Simulation summary

Q: What does r²SCAN+D4 give for SbI3 (Pnma)?
A: The calculated direct gap Eg^dir is 2.60 eV.
Measurements on SbI3 (R-3) find a band gap of 2.3 eV.

Task: estimate the DFT (PBEsol) result for Li2HgBr4 (Pmn2_1).
Answer: calculated direct gap Eg^dir 2.46 eV

Q: What does hybrid DFT (HSE06) give for NaHgVO4 (Cmcm)?
A: The calculated direct gap Eg^dir is 3.88 eV.

Task: estimate the hybrid DFT (HSE06) result for MgH2 (C2/m).
Answer: calculated direct gap Eg^dir 5.57 eV and density 1.01 g/cc
Measurements on MgH2 (P42/mnm) find a density of 1.45 g/cm³.

Q: What does HSE06+D3 give for Li2(NH2)Br (Pm)?
A: The calculated direct gap Eg^dir is 5.50 eV and the density is 2.56 g/cc.

Q: What does hybrid DFT (HSE06) give for BaV2O6 (C2/m)?
A: The calculated direct gap Eg^dir is 4.16 eV.

Task: estimate the hybrid DFT (HSE06) result for Tl2HgSiS4 (I-42m).
Answer: calculated direct gap Eg^dir 1.83 eV, calculated energy gap including spin-orbit interaction 1.56 eV, density 6.27 g/cc and energy above the convex hull of competing phases 41 meV per atom

Q: What does hybrid DFT (HSE06) give for Li3Br3(ClO2)2 (C2)?
A: The calculated direct gap Eg^dir is 3.15 eV.

Task: estimate the hybrid DFT (HSE06) result for SbTeCl9 (P63).
Answer: calculated direct gap Eg^dir 3.22 eV

Task: estimate the hybrid DFT (HSE06) result for Ca3Sn4Te7 (R-3m).
Answer: calculated direct gap Eg^dir 1.10 eV

Task: estimate the DFT (r2SCAN) result for KCl (P6_3/mmc).
Answer: calculated direct gap Eg^dir 5.35 eV
When KCl (NaCl type, Fm-3m) is measured, the band gap is 8.5 eV.

Task: estimate the DFT (r2SCAN) result for Li2Hf3ON4 (Immm).
Answer: calculated direct gap Eg^dir 0.97 eV and calculated energy gap including spin-orbit interaction 0.93 eV